{"formula": "Ni₂Pt₃Co(010) surface", "sg": "Cmmm", "case": "5.7-Å-thick slab", "xc": "DFT (PBEsol)", "density of states within about 0.2 eV of the Fermi energy [states/eV per atom]": 1.506, "spin polarisation near the Fermi level [%]": -45.05, "maximum local spin moment [Bohr magnetons]": 2.096}
{"formula": "AlIrTh(101̄0) surface", "sg": "P6̄2m", "case": "12.3-Å-thick slab", "xc": "r2SCAN+D3(BJ)", "vacuum work function [eV]": 2.83}
{"formula": "ordered MgPbSe₁.₅Te₀.₅(010) surface", "sg": "P1", "case": "10.4-Å-thick slab", "xc": "HSE06 hybrid DFT", "remark": "doubtful: the cell's symmetry or starting geometry may have kept it from a lower structure", "IP [eV]": 5.16}
{"formula": "Ca3MgO4", "sg": "Pmmm", "case": "N substituting for O (site 2 of 3), 1 in 16", "xc": "DFT (PBEsol)", "calculated largest eigenvalue gap in the neighborhood of the Fermi level [eV]": 2.754, "calculated gap between the highest occupied and lowest unoccupied levels [eV]": 0.096}
{"formula": "Ni₃Pt(100) surface", "sg": "I4/mmm", "case": "7.2-Å-thick slab", "xc": "optB88-vdW", "vacuum work function [eV]": 5.06}
{"formula": "Al₃AgNiPt", "sg": "P3m1", "xc": "vdW-DF3-opt1", "density of states within about 0.4 eV of the Fermi energy [states/eV per atom]": 0.362}
{"formula": "TaGe2", "sg": "P6222", "case": "(0001) surface, 11.2 Å film", "xc": "r2SCAN meta-GGA", "vacuum work function [eV]": 4.42}
{"formula": "AlAg₄La₅", "sg": "P4/mmm", "xc": "HISS", "density of states within about 0.2 eV of the Fermi energy [states/eV per atom]": 0.579}